According to DFT (r2SCAN), orthorhombic Ga3 Ge1 La4 (Pmm2, orthorhombic) (remark: metallic, and in good metals electrons carry most of the heat) has a Pugh ratio (K/G) of 1.68, a compressional wave velocity of 3.90 km s⁻¹, a transverse sound velocity of 2.24 km s⁻¹, a mean acoustic wave velocity of 2.49 km s⁻¹, a Debye temperature (Θ$_D$) of 245 K and a minimum lattice thermal conductivity of 0.51 W m-1 K-1. According to r2SCAN+rVV10, PtSbSe4 (C2/m) (remark: metallic, and in good metals electrons carry most of the heat) has a Pugh ratio (K/G) of 2.36, a compressional wave velocity of 2.93 km s⁻¹, a transverse sound velocity of 1.53 km s⁻¹, a mean acoustic wave velocity of 1.71 km s⁻¹, a Debye temperature (Θ$_D$) of 176 K and a minimum lattice thermal conductivity of 0.40 W m-1 K-1. According to r2SCAN+rVV10, monoclinic As1 Sc4 Te4 (C2/m, monoclinic) (remark: metallic, and in good metals electrons carry most of the heat) has a Pugh ratio (K/G) of 1.41, a compressional wave velocity of 4.46 km s⁻¹, a transverse sound velocity of 2.69 km s⁻¹, a mean acoustic wave velocity of 2.98 km s⁻¹, a Debye temperature (Θ$_D$) of 299 K and a minimum lattice thermal conductivity of 0.62 W m-1 K-1. According to DFT (r2SCAN), tetragonal Cu1 In4 Zr5 (P4/mmm, tetragonal) (remark: metallic, and in good metals electrons carry most of the heat) has a Pugh ratio (K/G) of 2.05, a compressional wave velocity of 4.70 km s⁻¹, a transverse sound velocity of 2.56 km s⁻¹, a mean acoustic wave velocity of 2.85 km s⁻¹, a Debye temperature (Θ$_D$) of 308 K and a minimum lattice thermal conductivity of 0.72 W m-1 K-1. At the DFT (r2SCAN) level, monoclinic Al11 Ca1 Nb1 (C2/m, monoclinic) (remark: metallic, and in good metals electrons carry most of the heat) shows a Pugh ratio (K/G) of 1.60, a compressional wave velocity of 7.16 km s⁻¹, a transverse sound velocity of 4.18 km s⁻¹, a mean acoustic wave velocity of 4.63 km s⁻¹, a Debye temperature (Θ$_D$) of 529 K and a minimum lattice thermal conductivity of 1.3 W m-1 K-1. At the DFT (r2SCAN) level, hexagonal Al3 Cu1 Pd2 Zn3 (P$\bar{6}$2m, hexagonal) (remark: metallic, and in good metals electrons carry most of the heat) shows a Pugh ratio (K/G) of 2.62, a compressional wave velocity of 5.26 km s⁻¹, a transverse sound velocity of 2.64 km s⁻¹, a mean acoustic wave velocity of 2.97 km s⁻¹, a Debye temperature (Θ$_D$) of 365 K and a minimum lattice thermal conductivity of 1.0 W m-1 K-1. According to DFT (r2SCAN), ScNbPd2Sn2 (Pmn21) has a Pugh ratio (K/G) of 2.23, a compressional wave velocity of 5.05 km s⁻¹, a transverse sound velocity of 2.67 km s⁻¹, a mean acoustic wave velocity of 2.99 km s⁻¹, a Debye temperature (Θ$_D$) of 324 K and a minimum lattice thermal conductivity of 0.77 W m-1 K-1. At the DFT (r2SCAN) level, cubic Ga1 Ge1 Nb6 (Pm$\bar{3}$, cubic) (remark: metallic, and in good metals electrons carry most of the heat) shows a Pugh ratio (K/G) of 3.23, a compressional wave velocity of 5.46 km s⁻¹, a transverse sound velocity of 2.56 km s⁻¹, a mean acoustic wave velocity of 2.88 km s⁻¹, a Debye temperature (Θ$_D$) of 332 K and a minimum lattice thermal conductivity of 0.89 W m-1 K-1. At the DFT (r2SCAN) level, orthorhombic Ag2 Ba1 In1 Pd1 (Imm2, orthorhombic) (remark: metallic, and in good metals electrons carry most of the heat) shows a Pugh ratio (K/G) of 4.19, a compressional wave velocity of 3.08 km s⁻¹, a transverse sound velocity of 1.31 km s⁻¹, a mean acoustic wave velocity of 1.48 km s⁻¹, a Debye temperature (Θ$_D$) of 151 K and a minimum lattice thermal conductivity of 0.37 W m-1 K-1. According to r2SCAN+U, Zn2VWO6 (P21/c) has a Pugh ratio (K/G) of 2.32, a compressional wave velocity of 6.60 km s⁻¹, a transverse sound velocity of 3.45 km s⁻¹, a mean acoustic wave velocity of 3.86 km s⁻¹, a Debye temperature (Θ$_D$) of 528 K and a minimum lattice thermal conductivity of 1.6 W m-1 K-1. At the r2SCAN+rVV10 level, Sr4N2IBr (R-3m) shows a Pugh ratio (K/G) of 1.62, a compressional wave velocity of 4.38 km s⁻¹, a transverse sound velocity of 2.55 km s⁻¹, a mean acoustic wave velocity of 2.83 km s⁻¹, a Debye temperature (Θ$_D$) of 286 K and a minimum lattice thermal conductivity of 0.61 W m-1 K-1. At the r2SCAN+rVV10 level, monoclinic C$_{13}$H$_{14}$Cl$_2$CoN$_2$ (P2$_1$/m, monoclinic) shows a Pugh ratio (K/G) of 3.88, a compressional wave velocity of 3.17 km s⁻¹, a transverse sound velocity of 1.39 km s⁻¹, a mean acoustic wave velocity of 1.57 km s⁻¹, a Debye temperature (Θ$_D$) of 215 K and a minimum lattice thermal conductivity of 0.70 W m-1 K-1. At the DFT (r2SCAN) level, tetragonal Ga1 Ru2 Ti1 (P4/mmm, tetragonal) (remark: metallic, and in good metals electrons carry most of the heat) shows a Pugh ratio (K/G) of 2.25, a compressional wave velocity of 6.19 km s⁻¹, a transverse sound velocity of 3.27 km s⁻¹, a mean acoustic wave velocity of 3.65 km s⁻¹, a Debye temperature (Θ$_D$) of 453 K and a minimum lattice thermal conductivity of 1.2 W m-1 K-1. At the r2SCAN+U+rVV10 level, ZnMn3O10 (P-1) shows a Pugh ratio (K/G) of 1.62, a compressional wave velocity of 4.70 km s⁻¹, a transverse sound velocity of 2.73 km s⁻¹, a mean acoustic wave velocity of 3.03 km s⁻¹, a Debye temperature (Θ$_D$) of 388 K and a minimum lattice thermal conductivity of 1.0 W m-1 K-1. At the r2SCAN+rVV10 level, tetragonal Se1 Sn1 Y1 (P4/nmm, tetragonal) (remark: metallic, and in good metals electrons carry most of the heat) shows a Pugh ratio (K/G) of 1.80, a compressional wave velocity of 4.49 km s⁻¹, a transverse sound velocity of 2.54 km s⁻¹, a mean acoustic wave velocity of 2.82 km s⁻¹, a Debye temperature (Θ$_D$) of 287 K and a minimum lattice thermal conductivity of 0.62 W m-1 K-1. At the DFT (r2SCAN) level, hexagonal Bi1 N3 Y4 (P6$_3$/mmc, hexagonal) (remark: metallic, and in good metals electrons carry most of the heat) shows a Pugh ratio (K/G) of 1.77, a compressional wave velocity of 5.54 km s⁻¹, a transverse sound velocity of 3.15 km s⁻¹, a mean acoustic wave velocity of 3.50 km s⁻¹, a Debye temperature (Θ$_D$) of 399 K and a minimum lattice thermal conductivity of 0.96 W m-1 K-1.